Simulation summary

crystal, case, functional, remark, result
"2×1-reconstructed silicon (100) surface with each dimer capped by one NH₂ and one H, every NH₂ at the same end along the row", "reaction N-H* + ZrCp(NMe2)3 → N-Zr(C5H5)(NMe2)2* + HNMe2 (first ligand exchange), computational cell spanning 1.18 nm^2", r2SCAN+rVV10, "its k-points omit Γ, so the gap may be too wide", "vacuum-aligned highest occupied eigenvalue of the initial slab -4.53 eV; E_LUMO of the slab vs. vacuum (before the step) -3.01 eV; E_HOMO (slab, vs. vacuum, after reaction, any gas product removed) -4.11 eV"
"amorphous Si₃N₄ with F and NH surface densities of 4.3 and 4.3 nm⁻², respectively", "etch step (*N)SiF3 + HF(g) + H2O(g) → *NH + H2O(g) + SiF4(g) (HF breaking the last Si-N back bond, with H2O as the proton's relay; once the site has reacted with 2 HF), scission of the 1.68 Å bond at the Si with starting bonds Si-F 1.57, 1.57, 1.58 Å and Si-N 1.68 Å, in-plane cell area 1.16 nm²", r2SCAN+rVV10, "one patch of a glass that a learned potential made; one site of one small amorphous model; the reference surface relaxed to a lower form; the surface is metastable, as it has a lower form", "pre-reaction highest occupied energy level of the slab with respect to vacuum -6.39 eV; energy of the lowest unoccupied state of the initial slab, referenced to vacuum -2.17 eV"
Si₀.₅Ge₀.₅(100)-2×1 with one H saturating the dangling bond of each dimer atom, "etch step (*Si)2Si(OH)2 + H2O(g) + H2O(g) → (*Si)Si(OH)3 + *SiH + H2O(g) (H2O breaking the Si-Si back bond, with a second H2O as the proton's relay; once the site has reacted with 1 H2O), attack on the 2.36 Å bond of Si, initial distances to O, O, Si and Si of 1.64, 1.65, 2.36 and 2.36 Å respectively, 1.22 nm² slab cell", r2SCAN+rVV10, "its k-points omit Γ, so the gap may be too wide; one random arrangement of the alloy", "pre-reaction highest occupied energy level of the slab with respect to vacuum -4.97 eV; energy of the lowest unoccupied state of the initial slab, referenced to vacuum -3.26 eV; highest occupied eigenvalue of the reacted slab, referenced to the vacuum level, with no gas-phase products present -5.14 eV"
dehydroxylated α-quartz SiO₂(0001) with siloxane bridges, "etch step (*O)4Si + HCl(g) → (*O)3SiCl + *OH (HCl breaking the Si-O back bond), lateral cell size: 1.44 nm²", r2SCAN+rVV10, one edge is a state of the slab's back, "pre-reaction highest occupied energy level of the slab with respect to vacuum -8.78 eV; energy of the lowest unoccupied state of the initial slab, referenced to vacuum -2.26 eV"